formula & symmetry & case & method & remark & result \\
\hline
O vacancy with one extra N atom near the interface between (001)-oriented bixbyite In2O3 and an amorphous Al2O3 overlayer & - & 7.3 Å into the bixbyite In2O3 from interface 1 & DFT (r2SCAN) & one site in one model; a metastable level in HSE06; the same calculation in HSE06 missed its lab check & ε(+2/+1) above E_V of bixbyite In2O3 0.93 eV; ε(+1/0) above E_V of bixbyite In2O3 0.52 eV \\
aqueous oxidation of the Si-H bond of Si(OSiH3)(SiH3)(OH)-H (a cluster model of silicon with oxygen) by HO2⁻ & - & 3 further explicit waters, etchant at 1 mol/L, multistep oxidation & r2SCAN-D4/SMD//B3LYP-D4 & this method missed its lab check; the change with temperature is unreliable & log10 of the Eyring rate constant per bond (s⁻¹) at 80 °C and 1 M etchant 7.0 \\
two-atom system of uncharged Si and Ti in free space & - & lowest electronic state found, relative to the separate atoms & scalar-relativistic MP2 & not checked against measurements & energy relative to the separated atoms at R = 0.15 Å 10703.2 eV; energy relative to the separated atoms at R = 0.2 Å 6123.0 eV; energy relative to the separated atoms at R = 0.25 Å 3879.4 eV; energy relative to the separated atoms at R = 0.3 Å 2662.7 eV; energy relative to the separated atoms at R = 0.35 Å 1827.4 eV; energy relative to the separated atoms at R = 0.4 Å 1278.8 eV \\
TiN & Fm-3m & Zn on N's site, rich limits set by the pure elements or spontaneous vacancies, ignoring other compounds & PBEsol on r2SCAN geometries & not checked against measurements & defect formation energy of dissolved Zn, Ti-rich chemical potentials, bulk Zn reference 4.29 eV; defect formation energy of dissolved Zn, N-rich chemical potentials, bulk Zn reference 6.83 eV \\
wurtzite GaN & - & diffusion of interstitial Cl, path: the lowest for long-range travel, charge +1 & DFT (PBEsol) & not checked against measurements & migration energy 0.88 eV \\
H-terminated Si(001)-(2×1) except at the reaction site & - & reaction I* + H* → HI(g) (recombinative desorption) at facing atoms of two dimer rows (Si-I and Ge-H), 2.36 nm² cell & r2SCAN+rVV10 & a state with two lone dangling bonds may have a lower, spin-polarized form & ZPE correction to the reaction energy, with separated products as the final state -0.09 eV \\
substrate-free HfO2 film 2 cation layers thick, cut parallel to the (-111) plane of the monoclinic P21/c crystal & - & in-plane lattice relaxed, with areas as cut, bare & r2SCAN+rVV10 & this method missed its lab check & bulk-referenced out-of-plane strain between cation planes 1 and 2 (labeled from the surface, two-face average) 2.8 % \\
HfZrO4 & Pc & C on O's site next to F on O's site, polar orthorhombic phase, Hf and Zr in alternate (001) planes, charge -3, on the O site with 2 Hf at 2.12 to 2.24 Å and 2 Zr at 2.15 to 2.26 Å and the O site with 2 Hf at 2.04 to 2.13 Å and 1 Zr at 2.17 Å, atom: Hf with 5 O at 2.08 to 2.28 Å, 1 C at 2.11 Å and 1 F at 2.43 Å, 2.1 Å from the defect & PBEsol ΔSCF on r2SCAN geometries & such values missed their lab check, which had only other elements; the frozen core may make Hf's shifts 10 to 20% too large & ΔE_B(Hf 4f) relative to the perfect crystal -1.09 eV \\
Cl substitution for Co at the Σ11 (113)[1-10] symmetric tilt GB in fluorite CoSi2 & - & one solute atom per 0.94 nm² & RPBE & not checked against measurements; the fracture surfaces are metastable & change in Griffith work of interfacial separation per solute atom (Rice-Wang, negative if embrittling), solute at the energetically preferred site on either fracture surface -4.47 eV \\
(01-12) surface of α (corundum, R-3c) Al2O3 & - & with water at a chemical potential of -1.0 eV from a free molecule's energy at 0 K, lowest termination found & r2SCAN+rVV10 & this method missed its lab check & surface energy 1.05 J/m² \\
intermediate in the aqueous cleavage of the Si-H bond of Si(SiH3)3-H (a cluster model of silicon) by NH2O⁻ & - & 3 further explicit waters, etchant at 1 mol/L, associative path; at this point: adduct & B3LYP-D4/C-PCM & - & Si–H(leaving group) distance 1.502 Å; internuclear separation R(Si–O) of the new bond 1.915 Å; bond angle between the newly attached and departing groups 88 degrees \\
amorphous Ga2O3 (a-Ga2O3) & - & Ga atom (bonded to 5 O at 1.87 to 2.01 Å) (the lower in coupling of 2 such), defect-free, quenched sample 2 & r2SCAN with semicore states & such values missed their lab check; a learned potential made the glass & ⁷¹Ga C_Q 21.7 MHz \\
interstitial H near the interface of SiO2 on the polar faces of 4H-SiC (model 3) & - & 5.0 Å into the 4H-SiC from interface 1, the Si face, (0001), of 4H-SiC against SiO2, bonded to 1 C + 1 Si at charge +1, bonded to 4 Si at charge -1 & hybrid DFT (HSE06) & one site in one model; its depth differs with its charge; this method missed its lab check; includes rebonding & mass-weighted structural difference between the equilibrium geometries in charge states +1 and -1 4.9 amu^½ Å \\
4H-SiC & No. 186 & Si-site vanadium, 4H polytype, quasi-cubic (k) Si site, charge +1, no free-carrier scattering, 1e20 defects/cm³ & PBEsol (partly with r2SCAN force constants) + T-matrix and Boltzmann transport & the same calculation in r2SCAN missed its lab check on dopants that give free carriers; the defect's scattering is probably a little low; from a small supercell, whose images affect the defect strongly & phonon thermal conductivity normal to the c-axis at 300 K 246 W/(m·K); κ_L ∥ c at 300 K 212 W/(m·K) \\
the gas-phase dissociative ionization e⁻ + PCl2(SMe) → PCl2 + SMe⁺ + 2 e⁻ & - & - & ωB97M-V//ωB97X-D3(BJ) & not checked against measurements & 0 K thermochemical threshold energy 11.87 eV \\
a 2-atom Ir cluster on α-cristobalite SiO2(101) with 4.9 Cl per nm² & - & lowest form found, unreacted with the surface & HSE06+D3(BJ)//r2SCAN+rVV10 & the same calculation in r2SCAN+rVV10 missed its lab check; an atom lies within the surface; rests on an intact structure that is metastable against reacting with the surface & binding energy per atom relative to isolated adatoms (positive = bound) 0.84 eV; ΔE for detaching one adatom to infinite separation on the surface 1.69 eV; per-atom atomisation energy of the adsorbed cluster into gas-phase atoms, leaving the clean slab 2.39 eV \\
the gas-phase dissociative electron attachment e⁻ + MoO2Me → Mo(O)Me⁻ + O & - & - & B2GP-PLYP-D3(BJ)//ωB97X-D3(BJ) & not checked against measurements; a ground state's spin is unsure; spin-contaminated & 0 K thermochemical threshold energy 5.81 eV \\
gas-phase reaction AlH3(PMe3) → AlH3 + PMe3 & - & - & r2SCAN-D4//PBE0-D3(BJ) & this method missed its lab check & DH_298 (bond dissociation enthalpy) 121.5 kJ mol⁻¹ \\
In-Ga-Zn oxide (amorphous, 2:1:2 metal atomic ratio) & - & O atom (neighbours Ga at 1.90 Å (which has 5 O), Ga at 1.92 Å (4 O), Zn at 2.11 Å (4 O), Zn at 2.22 Å (5 O); H at 2.15 Å; 2.15 Å from the defect) at interstitial H (charge 0; as H on metal; nearest metals Zn at 1.7 Å, Ga at 2.0 Å, In at 2.9 Å, In at 3.0 Å and Ga at 3.2 Å) & HSE06 on r2SCAN geometries & a learned potential made the glass; the structure isn't a minimum in HSE06; this form is never the stable one in HSE06 & contact hyperfine parameter for O-17 -31.3 MHz; smallest-magnitude principal value of the ¹⁷O hyperfine tensor -8.4 MHz; intermediate-magnitude principal value of the ¹⁷O hyperfine tensor -8.9 MHz; ¹⁷O hyperfine principal value (largest in magnitude) -76.4 MHz \\
H_fcc/Ru(0001) at θ_H = 1 & - & reacted 1,3-dimethylimidazol-2-ylidene (turned into C5H9N2 (with H from the slab, with no bond to the surface)), coverage 0.99 per nm² & r2SCAN on r2SCAN+rVV10 geometries & other products may be lower & surface work function in the presence of the adsorbate 2.36 eV \\
Si(100)-(2×1), with one H on each dimer atom & - & C atom (in C4F5; bonded to 2 C, and to Si of the surface) of reacted hexafluorobutadiene (split into C4F5 (on Si) and F (on Si)), coverage 0.85 per nm² & PBEsol ΔSCF on r2SCAN+rVV10 geometries & not checked against measurements; other products may be lower & core-level C 1s binding-energy shift (relative to C bonded to 2 C and F in gaseous C4F6) -4.58 eV \\
[Ti(H3SiO4)(OH)(H2O)4]2+ (solvent: water) & - & octahedral, singlet, ligand bound by 1 O, protonated at O ×3; ligand, in any protonation state: silicate & B3LYP-D4/C-PCM with 12 explicit outer waters & - & avg. d(Ti–O_ligand) 1.822 Å; ⟨r(Ti–O_OH)⟩ 1.754 Å; ⟨r(Ti–OH2)⟩ 2.091 Å; number of H-bonds donated to outer-shell waters 10; number of hydrogen bonds donated to the solute by outer-shell water molecules 2 \\
fluorinated silicate glass (SiOF) containing 7 at.% F (Si36F8O68 cell) & - & reaction Si-O + NH3 → Si-NH2 + H-O of one molecule with one Si-O bond, at one 1.62 Å bond picked as typical, with the attacked Si bonded to 4 O, and the leaving O to 2 Si at an angle of 142° to the bond, in the product & r2SCAN+rVV10 & the glass is a bond-switching model & net atomic charge on the attacked Si (Bader) 3.23 e; q_Bader(leaving O) -1.52 e; Bader charge on the N atom of the molecule -1.64 e; transferred-H Bader charge 0.68 e \\
amorphous In-Ga-Zn oxide (In:Ga:Zn = 2:1:1) & - & O atom (neighbours In at 2.15 Å (which has 5 O), In at 2.18 Å (5 O), In at 2.21 Å (6 O), In at 2.22 Å (5 O); 2.6 Å from the defect) at an O vacancy (charge +1; the missing O was bonded to 3 In and 1 Zn; nearest metals In at 2.0 Å, Zn at 2.1 Å, In at 2.3 Å, In at 2.3 Å and In at 3.7 Å) & HSE06 on r2SCAN geometries & not checked against measurements; a learned potential made the glass; it may ionize in a larger cell; this form is never the stable one in HSE06 & contact hyperfine parameter for O-17 -91.0 MHz; smallest-magnitude principal value of the ¹⁷O hyperfine tensor -84.0 MHz; intermediate-magnitude principal value of the ¹⁷O hyperfine tensor -85.0 MHz; ¹⁷O hyperfine principal value (largest in magnitude) -103 MHz \\